Computed values

Mn4OsIr2Ga (Pmm2), (100) surface by DFT-r2SCAN → surface energy 2.06 J/m²